Computed values

At the ωB97M-V/C-PCM//B3LYP-D4 level, the Si–H hydrolysis step for Si(SiH3)2(OH)-H in water, facilitated by NH3 (silicon cluster model) (3 further explicit waters, etchant at 1 mol/L, associative path) (remark: this method missed its lab check; no saddle was found, so a constrained structure stands in for it) shows a ΔG‡(TS2) with respect to the separated reactants for Si–H bond scission at 25 °C of 79.4 kJ mol⁻¹.